[r2SCAN+rVV10] trigonal LiTh4Sb2Te3 (P-3m1): ρ = 8.36 g/cm³, energy relative to competing phases = 29 meV atom⁻¹, atomisation energy per atom = 5.20 eV/atom, DOS at the Fermi level = 0.62 per eV per atom
[our DFT code (PBEsol)] HfO2: monoclinic HfO2 with 1 Si added, and 1 Hf and 2 O removed, in charge state +2, structure a369bb: energy relative to the starting structure = 0.22 eV
[r2SCAN meta-GGA] PbTiO3 (R3m): ρ = 8.02 g/cm³, energy relative to competing phases = 12 meV atom⁻¹, atomisation energy per atom = 5.74 eV/atom [measured: PbTiO3 (P4mm): density 7.9 g/cm³ (single crystal)]
[r2SCAN+rVV10] (001)-oriented tetragonal Th2Ge2As surface (I4/mmm): surface energy = 0.9 J m-2
[r2SCAN meta-GGA] trigonal Ti4Ta2Ga2C5 (P-3m1): ρ = 7.85 g/cm³, energy relative to competing phases = 27 meV atom⁻¹, atomisation energy per atom = 6.85 eV/atom, DOS at the Fermi level = 0.37 per eV per atom
[DFT (PBE)] (221)-oriented cubic LaY3 surface (Pm-3m): surface energy = 1.0 J m-2
[rev-vdW-DF2] rhombohedral TiGeO3 (R-3): layer exfoliation energy = 11.8 meV/Å²
[r2SCAN+rVV10] Y3Ni2PdBi3 (Pmm2), (001) surface, no spin: surface energy = 0.7 J m-2
[r2SCAN meta-GGA] orthorhombic Pr3Cu4Ge4 (Immm): volume per atom = 19 A^3/atom
[r2SCAN+rVV10] trigonal Pt2Ga3 (P-3m1): ρ = 12.30 g/cm³, energy relative to competing phases = 17 meV atom⁻¹, atomisation energy per atom = 4.90 eV/atom, DOS at the Fermi level = 0.24 per eV per atom
[band alignment in G0W0 (on r2SCAN's bands)] (110)-oriented tetragonal ordered HgIn0.75Ga1.25S4 surface (I-4): G₀W₀ ionisation potential (IP) = 7.95 eV, G0W0 electron affinity of the most stable surface = 5.18 eV
[r2SCAN meta-GGA] (010)-oriented orthorhombic Ca3Si4 surface (Immm): surface energy = 0.6 J m-2
[DFT (PBE)] tetragonal YPd2P2 (I4/mmm): formation energy from the elements = -1.0 eV/atom
[DFT (PBE)] (110)-oriented CsCl-type CaPd surface: surface energy = 0.7 J m-2
[r2SCAN+rVV10] triclinic Sc5Sn4O8F7 (P1): ρ = 4.55 g/cm³, energy relative to competing phases = 104 meV atom⁻¹, atomisation energy per atom = 5.83 eV/atom
[r2SCAN meta-GGA] tetragonal HfGeTe (P4/nmm): formation energy from the elements = -0.7 eV/atom
[r2SCAN meta-GGA] orthorhombic NdYTe3 (Cmcm): formation energy from the elements = -1.7 eV/atom
[VASP (PBEsol with hybrid band edges)] GaP grown in a hydrogen ambient (10^−2 bar, 1000 °C, anion share 0.7) with Be at a doping level of 10^17.5 cm⁻³: log10 of the free hole concentration p in cm⁻³ = 17.45, acceptor ionization energy = 0.0392 eV, chemical potential excess over saturation = -0.881 eV
[r2SCAN meta-GGA] orthorhombic LiVO2(OH)2 (Fdd2): formation energy from the elements = -1.9 eV/atom
[DFT (PBEsol)] 20 µm of 3C-AlGa3N4, doped to 4e15 cm⁻³: excess energy over the binary phases = 11.9 meV atom⁻¹
[r2SCAN+rVV10] triclinic ReTeSe (P-1): volume per atom = 24 A^3/atom
[r2SCAN meta-GGA] alpha-CdSO4 (Pmn2_1): theoretical direct band gap = 4.31 eV
[r2SCAN meta-GGA] Y2O2(SO4) (I-42m): volume per atom = 13 A^3/atom
[VASP (PBEsol with hybrid band edges)] 10^19.55 cm⁻³ Be-doped GaAs from growth at 900 °C and anion share 0.7: log10 of the free hole concentration p in cm⁻³ = 19.55, common logarithm of the compensating charge per cubic centimetre = 17.4, log10 of the solubility limit in cm⁻³ = 20.47, chemical potential excess over saturation = -0.389 eV